Calculated properties

Compound & Case & Method & Remark & Result \\
\hline
the gas-phase reaction TiCp2Cl2 + HF → TiCpFCl2 + CpH & - & ωB97M(2)//PBE0-D3(BJ) & not checked against measurements; the barrier from the reactants' complex may be much higher & ΔH‡ (298 K), one step, relative to separated reactants 144.5 kJ mol⁻¹ \\
Rh(CH$_2$CHCH$_2$)(CO)$_2$ + SiH$_3$N(CH$_3$)$_2$ → Rh(N(CH$_3$)$_2$)(CO)$_2$ + SiH$_3$CH$_2$CHCH$_2$ (ligand exchange, gas phase) & - & PW6B95-D3(BJ)//ωB97X-D3(BJ) & not checked against measurements; the saddle lies below the separated products & H(TS) − H(separated reactants) at 298 K on the singlet (S = 0) surface 120.7 kJ mol⁻¹ \\
gas-phase proton-transfer reaction AlF$_3$ + HI → AlF$_2$I + HF & - & PW6B95-D3(BJ)//ωB97X-D3(BJ) & the same calculation in ωB97M-V missed its lab check on activation energies; the saddle lies below the separated products & H(TS) − H(separated reactants) at 298 K on the singlet (S = 0) surface -9.5 kJ mol⁻¹ \\
gas-phase reaction Ta(NtBu)(NEt2)3 + H2 → Ta(NtBu)H(NEt2)2 + HNEt2 & - & r2SCAN-D4//PBE0-D3(BJ) & not checked against measurements & ΔH‡ (298 K), one step, relative to separated reactants 100.0 kJ mol⁻¹ \\
ZnCl$_2$ + Si$_2$H$_6$ → ZnHCl + SiH$_3$SiH$_2$Cl (gas-phase ligand exchange) & - & PW6B95-D3(BJ)//ωB97X-D3(BJ) & not checked against measurements & H(TS) − H(separated reactants) at 298 K on the singlet (S = 0) surface 81.5 kJ mol⁻¹ \\
gas-phase reaction SiH3(OiPr) → SiH3(OH) + propene & - & CCSD(T)//PBE0-D3(BJ) & not checked against measurements & one-step activation enthalpy at 298 K 255.4 kJ mol⁻¹ \\
the gas-phase reaction Ru(tmm)(CO)2 + Si(OH)(NH2)3 → RuH(OSi(NH2)3)(tmm)(CO)2 & second reactant: a molecular model of a silanol on nitride; surface modeled: silicon nitride; tmm: trimethylenemethane & PW6B95-D3(BJ)//ωB97X-D3(BJ) & not checked against measurements; the saddle lies below the product & H(TS) − H(separated reactants) at 298 K on the singlet (S = 0) surface 91.6 kJ mol⁻¹ \\
gas-phase reaction AsH2Et → AsH + C2H6 & - & ωB97M-V//PBE0-D3(BJ) & not checked against measurements; the products need a change of spin & one-step activation enthalpy at 298 K 198.4 kJ mol⁻¹; single-step Gibbs free energy barrier at 298 K and 1 bar 196 kJ mol⁻¹; single-step Gibbs free energy barrier at 500 K and 1 bar 195 kJ mol⁻¹; single-step Gibbs free energy barrier at 700 K and 1 bar 195 kJ mol⁻¹ \\
reaction of SiH$_2$Cl$_2$ with Si$_2$H$_6$ to form SiH$_3$SiH$_2$Cl and SiH$_3$Cl in the gas phase & - & r2SCAN-D4//ωB97X-D3(BJ) & not checked against measurements & H(TS) − H(separated reactants) at 298 K on the singlet (S = 0) surface 213.8 kJ mol⁻¹ \\
gas-phase reaction BiF3 + H2O → BiF2(OH) + HF & - & CCSD(T)//PBE0-D3(BJ) & not checked against measurements; the saddle lies below the separated products; the barrier from the reactants' complex may be much higher & ΔH‡ (298 K), one step, relative to separated reactants 8.8 kJ mol⁻¹ \\
gas-phase reaction BiH2I → BiH + HI & - & CCSD(T)//ωB97M-V & not checked against measurements; the products need a change of spin & one-step activation enthalpy at 298 K 137.6 kJ mol⁻¹ \\
gas-phase reaction W(NEt2)5 → WH(NEt2)4 + EtN=CHMe & - & PBE0-D3(BJ) & not checked against measurements & one-step activation enthalpy at 298 K 159.4 kJ mol⁻¹; entropy change from reactants to transition state at 298 K and 1 bar, one step 0 J/(mol K) \\
the gas-phase reaction TaCl4(OMe) → TaHCl4 + HCHO & - & ωB97M(2)//PBE0-D3(BJ) & not checked against measurements; the saddle lies below the separated products & one-step activation enthalpy at 298 K 217.1 kJ mol⁻¹ \\
bimolecular gas-phase exchange AlCl3 + SiH(CH3)3 → AlHCl2 + SiCl(CH3)3 & - & PW6B95-D3(BJ)//ωB97X-D3(BJ) & not checked against measurements & H(TS) − H(separated reactants) at 298 K on the singlet (S = 0) surface 32.5 kJ mol⁻¹ \\
gas-phase reaction BCl2(OiPr) → BCl2(OH) + propene & - & ωB97M(2)//PBE0-D3(BJ) & not checked against measurements & one-step activation enthalpy at 298 K 232.1 kJ mol⁻¹ \\
gas-phase proton-transfer reaction SiH$_2$Cl$_2$ + CH$_3$OH → SiH$_2$ClOCH$_3$ + HCl & - & PBE0-D3(BJ)//ωB97X-D3(BJ) & the same calculation in ωB97M-V missed its lab check on activation energies; part of the path wasn't followed, so the barrier may be higher & H(TS) − H(separated reactants) at 298 K on the singlet (S = 0) surface 31.4 kJ mol⁻¹ \\
gas-phase reaction SiCl3(CH2CH2CH3) + Si(O)(OSiH3)3 → SiCl3(CHCH2CH3) + Si(OH)(OSiH3)3 & second reactant: a molecular model of a non-bridging oxygen, which is an Si-O radical; surface modeled: silica & r2SCAN-D4//ωB97X-D3(BJ) & not checked against measurements & activation enthalpy at 298 K relative to the separated reactants on the doublet surface -42.3 kJ mol⁻¹ \\
the gas-phase reaction Ru(Me-amd)2(CO)2 → RuH(Me-amd)(CO)2 + CH3NC(CH3)NCH2 & Me-amd: N,N'-dimethylacetamidinate & ωB97M(2)//PBE0-D3(BJ) & the same calculation in ωB97M-V missed its lab check on main-group barriers; the saddle lies below the separated products; a bond opens before this saddle, over an unknown barrier & ΔH‡(298 K), single step 124.9 kJ mol⁻¹ \\
gas-phase reaction CH3CH2OH + cyclo[CH2SiH2CH2SiH2] → CH3CH2OSiH2CH2SiH2CH3 & second reactant: a molecular model of a carbosilane ring of two Si; surface modeled: a low-k organosilicate & PW6B95-D3(BJ)//ωB97X-D3(BJ) & not checked against measurements & H(TS) − H(separated reactants) at 298 K on the singlet (S = 0) surface 107.2 kJ mol⁻¹ \\
RhCl(CO)$_2$ + SiH$_2$Cl$_2$ → Rh(SiH$_2$Cl)Cl$_2$(CO)$_2$ (gas phase, oxidative addition) & - & PW6B95-D3(BJ)//ωB97X-D3(BJ) & the same calculation in ωB97M-V missed its lab check on activation energies & H(TS) − H(separated reactants) at 298 K on the singlet (S = 0) surface -35.4 kJ mol⁻¹ \\
gas-phase reaction Ta(NtBu)H(NMe2)2 → Ta(NtBu)(NMe2) + HNMe2 & - & CCSD(T)//PBE0-D3(BJ) & not checked against measurements; the saddle lies below the separated products & one-step activation enthalpy at 298 K 232.2 kJ mol⁻¹ \\
gas-phase reaction ZnCl(NMe2) → ZnHCl + MeN=CH2 & - & ωB97M(2)//PBE0-D3(BJ) & not checked against measurements & one-step activation enthalpy at 298 K 184.7 kJ mol⁻¹ \\
gas-phase reaction Hf(tBu)4 → HfH(tBu)3 + Me2C=CH2 & - & PBE0-D3(BJ) & not checked against measurements & one-step activation enthalpy at 298 K 155.4 kJ mol⁻¹; entropy change from reactants to transition state at 298 K and 1 bar, one step -6 J/(mol K) \\
the gas-phase reaction GeEt4 → GeHEt3 + C2H4 & - & ωB97M(2)//PBE0-D3(BJ) & not checked against measurements & one-step activation enthalpy at 298 K 379.0 kJ mol⁻¹ \\
gas-phase reaction Sc(NEtMe)3 + NH3 → Sc(NH2)(NEtMe)2 + HNEtMe & - & CCSD(T)//PBE0-D3(BJ) & not checked against measurements; the saddle lies below the separated products; the reactants first form a complex; the barrier from the reactants' complex may be much higher & ΔH‡ (298 K), one step, relative to separated reactants -61.7 kJ mol⁻¹ \\
gas-phase reaction As(NEt2)3 + H2O → As(NEt2)2(OH) + HNEt2 & - & ωB97M(2)//PBE0-D3(BJ) & not checked against measurements; the barrier from the reactants' complex may be much higher & ΔH‡ (298 K), one step, relative to separated reactants 69.1 kJ mol⁻¹ \\
addition MoO$_2$Cl$_2$(g) + NH$_3$(g) → MoO(NH$_2$)(OH)Cl$_2$(g) & - & ωB97M-V//ωB97X-D3(BJ) & not checked against measurements & H(TS) − H(separated reactants) at 298 K on the singlet (S = 0) surface 98.2 kJ mol⁻¹ \\
gas-phase reaction Hf(CH3O)(MeCp)2(CH3) + Si(OH)(NH2)3 → Hf(OSi(NH2)3)(MeCp)2(CH3) + CH3OH & second reactant: a molecular model of a silanol on nitride; surface modeled: silicon nitride & r2SCAN-D4//ωB97X-D3(BJ) & not checked against measurements & H(TS) − H(separated reactants) at 298 K on the singlet (S = 0) surface -11.6 kJ mol⁻¹ \\
gas-phase reaction AlH(CH3)Cl → AlCl + CH4 & - & optB88-vdW//PBE0-D3(BJ) & the same calculation in ωB97M-V missed its lab check on main-group barriers & ΔH‡(298 K), single step 300.5 kJ mol⁻¹ \\
the gas-phase protolysis NbF5 + CH3CH(CH3)OH → Nb(CH3CH(CH3)O)F4 + HF & - & r2SCAN-D4//ωB97X-D3(BJ) & the same calculation in ωB97M-V missed its lab check on activation energies; the saddle lies below the separated products & H(TS) − H(separated reactants) at 298 K on the singlet (S = 0) surface -18.2 kJ mol⁻¹ \\
the gas-phase reaction GeCl3(OtBu) → GeCl3(OH) + Me2C=CH2 & - & ωB97M-V//PBE0-D3(BJ) & not checked against measurements & one-step activation enthalpy at 298 K 197.4 kJ mol⁻¹; single-step Gibbs free energy barrier at 298 K and 1 bar 192 kJ mol⁻¹; single-step Gibbs free energy barrier at 500 K and 1 bar 189 kJ mol⁻¹; single-step Gibbs free energy barrier at 700 K and 1 bar 187 kJ mol⁻¹ \\
gas-phase reaction Ru(cymene) + Si(NH2)4 → RuH(NHSi(NH2)3)(cymene) & second reactant: a molecular model of an amino group; surface modeled: silicon nitride; cymene: p-cymene & ωB97M-V//ωB97X-D3(BJ) (ωB97X-V for some structures) & not checked against measurements; another of the model's groups binds in the highest saddle, which may lie too low & H(TS) − H(separated reactants) at 298 K on the singlet (S = 0) surface -82.8 kJ mol⁻¹ \\